At the r2SCAN on HSE06 geometries level, Li on Al's site next to Ti on Al's site in wurtzite AlN in P63mc (charge 0, spin 1/2, about Cs symmetry, nucleus: N with 4 Al at 1.89 to 1.90 Å, 2.89 Å from the atom with the most spin) shows a CQ(¹⁴N) of 0.21 MHz and a local spin population from Voronoi analysis of 0.047 electrons.